DFT results

Crystal; Space group; Case; Theory; Remark; Result; experiment
MgFeF4; Cmmm; (100) surface, 6.7 Å film; PBEsol; -; conduction band minimum below the vacuum level 5.53 eV; -
HfZr; P-6m2; (11-20) surface, 7.9 Å film; PW91; doubtful: it includes the strain energy of another functional's geometry; E_surf 1.76 J m⁻²; -
YSc2InN4; P2/m; -; PBEsol; -; "lattice parameter along the a axis 5.623 Å; cell length b 3.275 Å; c lattice constant 5.692 Å"; -
Pb2SnSe2Te; Imm2; (100) surface, 8.7 Å film; vdW-DF-cx; -; conduction band minimum below the vacuum level 4.00 eV; -
Pb4Se4SnTe; R3m; -; PBEsol; -; "lattice parameter along the a axis 4.336 Å; c lattice constant 53.09 Å; ρ_calc 8.015 g cm⁻³; average nearest-neighbor distance 3.036 Å; shortest nearest-neighbor distance 2.971 Å"; -
cotunnite-type CaH2; Pnma; (010) surface, 5.3 Å film; SCAN; doubtful: it includes the strain energy of another functional's geometry; E_surf 0.76 J m⁻²; -
CuTiCrS4; Imma; -; PBEsol; -; "ρ_calc 4.124 g cm⁻³; average nearest-neighbor distance 2.268 Å; lattice parameter along the a axis 6.838 Å; cell length b 7.041 Å; c lattice constant 9.756 Å; average bond length from Ti to its 6 closest atoms 2.413 Å"; CuTiCrS4 (spinel, Fd-3m): density = 3.93 g/cm³ (X-ray density)
MoSnTe8Zr2; P2/m; -; rVV10; not the ground state; theoretical band-gap energy 0.00 eV; -